DFT results

NpMn<sub>2</sub>Ge<sub>2</sub> (space group I4/mmm, no. 139); LDA (remark: not the ground state); formation enthalpy: 0.01 eV per atom
Cr<sub>6</sub>CSe<sub>2</sub> (space group C2/m, no. 12); r²SCAN (remark: doubtful: a missing or small moment may come from starting with too little spin, or none); formation enthalpy: 0.21 eV per atom
TiCu<sub>2</sub>Pt (space group P4/mmm, no. 123); r²SCAN (remark: doubtful: it includes the strain energy of another functional's geometry); formation enthalpy: -0.31 eV per atom
HgBe<sub>4</sub>Se<sub>2</sub>Te<sub>3</sub> (space group R3m, no. 160); HSE06; formation enthalpy: -0.47 eV per atom
Cs2BaCd2S4 (space group C2/m); PBEsol; formation enthalpy: -1.20 eV per atom
ZnInGaSe<sub>3</sub>Te (space group P1, no. 1), P1 ordering, 50% unlike pairs; PBEsol; formation enthalpy: -0.51 eV per atom
Mg2Cd2TeSe3 (space group Pm); PET-OMAD-S (machine-learned potential); formation enthalpy: -0.81 eV per atom
FeCo5Pd (space group R3m); PBEsol; formation enthalpy: 0.09 eV per atom
ZrNb<sub>3</sub>Si<sub>2</sub> (space group Fmm2, no. 42); PBEsol; formation enthalpy: -0.68 eV per atom
InGa<sub>6</sub>As<sub>3</sub>Sb<sub>4</sub> (space group R3m, no. 160); LDA (remark: doubtful: it includes the strain energy of another functional's geometry); formation enthalpy: -0.15 eV per atom
D019 Fe<sub>3</sub>Ge; r²SCAN; formation enthalpy: -0.04 eV per atom
BeMg<sub>4</sub>Te<sub>5</sub> (space group I-4, no. 82); PET-MAD-S 1.6 (machine-learned potential); formation enthalpy: -0.94 eV per atom
Ta<sub>3</sub>Nb<sub>3</sub>W<sub>4</sub>Mo<sub>4</sub> (space group Amm2, no. 38), Amm2 ordering, 33% unlike pairs; r²SCAN; formation enthalpy: -0.06 eV per atom
TiRe<sub>2</sub>S<sub>4</sub>Se<sub>2</sub> (space group P3m1, no. 156); RPA@r2SCAN; formation enthalpy: -0.58 eV per atom
Pd4AuNiSn4 (space group Pm); PBEsol; formation enthalpy: -0.39 eV per atom
Fe<sub>7</sub>Pd<sub>9</sub> (space group I4/mmm, no. 139); HSE06 (remark: not the ground state); formation enthalpy: -0.40 eV per atom
VPbO<sub>2</sub> (space group R-3m, no. 166); HSE06; formation enthalpy: -1.85 eV per atom
Sn<sub>4</sub>SiS<sub>4</sub>Se<sub>6</sub> (space group P3m1, no. 156); PET-OMat-S+D3(BJ) (machine-learned potential); formation enthalpy: -0.40 eV per atom
Cr6AlP (space group Pm-3); PBEsol; formation enthalpy: -0.28 eV per atom
MoPdNi<sub>2</sub>Ge<sub>2</sub> (space group P4mm, no. 99); rMS-RPBEl (remark: doubtful: it includes the strain energy of another functional's geometry); formation enthalpy: -0.29 eV per atom
Hg<sub>2</sub>Mg<sub>5</sub>S<sub>4</sub>Se<sub>3</sub> (space group R3m, no. 160); PET-MAD-S 1.6+D3(BJ) (machine-learned potential); formation enthalpy: -1.21 eV per atom
Y<sub>2</sub>Sc<sub>2</sub>BiS<sub>3</sub> (space group Cmmm, no. 65); PET-MAD-S 1.6 (machine-learned potential); formation enthalpy: -1.83 eV per atom
HfWTi<sub>3</sub>C<sub>5</sub> (space group R3m, no. 160); mBEEF (remark: doubtful: it includes the strain energy of another functional's geometry); formation enthalpy: -0.75 eV per atom
KScSiSe<sub>2</sub>S<sub>2</sub> (space group P2<sub>1</sub>, no. 4); PBEsol; formation enthalpy: -1.23 eV per atom
Ge<sub>3</sub>Si<sub>3</sub>C<sub>4</sub> (space group R3m, no. 160); SevenNet-l3i5 (machine-learned potential); formation enthalpy: 0.54 eV per atom
Sc<sub>4</sub>SiTe<sub>3</sub> (space group Pm-3m, no. 221); GAM; formation enthalpy: -0.41 eV per atom
MgH<sub>12</sub>TeO<sub>9</sub> (space group R3, no. 146); MACE-MPA-0 (machine-learned potential); formation enthalpy: -1.37 eV per atom
Co21B6Sn2 (space group Fm-3m); r²SCAN; formation enthalpy: -0.11 eV per atom
Y<sub>2</sub>TaNbO<sub>8</sub> (space group P2, no. 3); SevenNet-l3i5 (machine-learned potential); formation enthalpy: -3.17 eV per atom
Hf2RuAl3 (space group P63/mmc); rMS-RPBEl (remark: doubtful: it includes the strain energy of another functional's geometry); formation enthalpy: -0.59 eV per atom
VRuCoSi<sub>3</sub> (space group Pmm2, no. 25); HSE06 (remark: doubtful: it includes the strain energy of another functional's geometry); formation enthalpy: -0.35 eV per atom
Rb2Ag2HfSe4 (space group C222); rMS-RPBEl; formation enthalpy: -0.97 eV per atom